Crystal	Symmetry	Method	Result	experiment
KB2C4	Amm2	DFT-r2SCAN	ρ 1.89 g/cm³; formation energy with respect to competing phases 111 meV atom⁻¹; E_coh 6.28 eV per atom; total DOS at the Fermi energy 0.27 per eV per atom	-
InTi7H4	P4/mmm	DFT-PBEsol	ρ 5.35 g/cm³; total DOS at the Fermi energy 1.03 per eV per atom	-
Bi3LuO4Cl4	Amm2	r²SCAN+D4	ρ 7.58 g/cm³; formation energy with respect to competing phases 9 meV atom⁻¹	-
YSrB4	P6/mmm	DFT-r2SCAN	ρ 4.63 g/cm³; formation energy with respect to competing phases 289 meV atom⁻¹; E_coh 5.37 eV per atom; total DOS at the Fermi energy 0.29 per eV per atom	-
PbNaRbO3	C2/c	r²SCAN+rVV10	ρ 5.95 g/cm³; formation energy with respect to competing phases 36 meV atom⁻¹; E_coh 3.70 eV per atom	-
BaI2	Pmn21	DFT-r2SCAN	ρ 4.38 g/cm³; formation energy with respect to competing phases 22 meV atom⁻¹; E_coh 3.58 eV per atom	BaI2 (Pnma): cohesive energy = 237 kcal/mol; BaI2 (orthorhombic, Pnma): density = 5.15 g/cm³ (298 K)
cubic SnRb2Br6	-	r²SCAN+rVV10	ρ 4.30 g/cm³; formation energy with respect to competing phases -103 meV atom⁻¹; E_coh 2.96 eV per atom	-
MoMgTe2Br2	P3m1	rev-vdW-DF2	ρ 5.65 g/cm³; formation energy with respect to competing phases 39 meV atom⁻¹	-
RaIF	P4/nmm	DFT-r2SCAN	ρ 6.56 g/cm³; formation energy with respect to competing phases -70 meV atom⁻¹; E_coh 4.34 eV per atom	-
AgHgCO3F	P1	DFT-r2SCAN	ρ 7.01 g/cm³; E_coh 3.93 eV per atom	-
ZnBaSb	P3m1	r²SCAN+rVV10	ρ 5.90 g/cm³; formation energy with respect to competing phases 128 meV atom⁻¹; E_coh 3.02 eV per atom; total DOS at the Fermi energy 0.60 per eV per atom	-
SrB2S4	Cc	DFT-r2SCAN	ρ 2.53 g/cm³; formation energy with respect to competing phases 12 meV atom⁻¹; E_coh 4.80 eV per atom	-
Al6YLi	Fm-3m	DFT-r2SCAN	ρ 2.98 g/cm³; formation energy with respect to competing phases 66 meV atom⁻¹; E_coh 3.62 eV per atom; total DOS at the Fermi energy 0.30 per eV per atom	-
SrLiAs	Pnma	optB86b-vdW	ρ 4.11 g/cm³; formation energy with respect to competing phases -68 meV atom⁻¹	-
WZn3N4	P-43m	DFT (LDA)	ρ 7.80 g/cm³	-
Hg2SbF6	C2/m	r²SCAN+D4	ρ 6.67 g/cm³	-